First-principles data

Task: estimate the LAK result for InGaSe2 [R3m].
Answer: conduction-band effective mass 0.15 m_e

Q: What does PBE give for MgGeN2 [R-3m]?
A: The conduction-band effective mass is 0.40 m_e.